rhombohedral CdBa2B6O12 (space group R-3), applied [1-100]–[0001] shear of +4.5% by PBE (remark: doubtful) => harmonic mean of the directional hole effective masses 2.314 m_0
RuCoNiAl3 (space group P4mm), on the lattice of RuIrNiAl3 by SCAN => magnetization M 0.09 Bohr magnetons per atom
monoclinic AlInSc2N4 (space group P2/m), (001) in-plane biaxial strain of -1.5% by MACE-MPA-0+D3(BJ) (machine-learned potential) => elastic strain energy 8.029 meV atom⁻¹, mean in-plane stress σ_∥ (positive = tensile) -8.200 GPa
tetragonal K2AgF4 (potassium tetrafluoroargentate(II)) (space group I4/mmm) by PBEsol => formation energy from the elements -2.06 eV/atom
graphite (carbon) (space group P6_3/mmc), (0001) in-plane biaxial strain of +0.5% by GFN1-xTB (tight binding) => elastic strain energy 1.974 meV atom⁻¹, mean in-plane stress σ_∥ (positive = tensile) 7.311 GPa
Cs2HgF4 (space group I4/mmm), +1.5% biaxial strain in the (001) plane by PBE => theoretical band gap E_g 2.26 eV
monoclinic In4PAsSb2 (space group Cm) by MACE-MPA-0 (machine-learned potential) => cell volume per atom 32.0 Å3/atom
W3MoC4 (space group Imm2), -0.75% uniaxial strain along [100] by PBEsol => a-axis length 2.877 Å, unit-cell edge length b 11.30 Å, cell parameter along the c axis 5.026 Å, mass per unit volume 14.14 g/cm^3, mean nearest-neighbour (NN) spacing 2.183 Å, distance from carbon to the closest atom in its first coordination shell 2.181 Å
monoclinic Ta2Sc5LuO14 (space group C2), (001) in-plane biaxial strain of +3.6% by PBEsol => cell volume per atom 12.2 Å3/atom
rhombohedral AlInAsSb (space group R3m) by PET-OMAD-S (machine-learned potential) => formation energy from the elements -0.14 eV/atom
rhombohedral Ta3Hf2C5 (space group R-3m), (0001) in-plane biaxial strain of -2% by r2SCAN => theoretical band gap E_g 0.00 eV
rhombohedral Ge3Si (space group R-3m), applied [11-20]–[1-100] shear of +4.5% by PET-OMat-S (machine-learned potential) => elastic strain energy 7.302 meV atom⁻¹, shear stress σ_s 2.233 GPa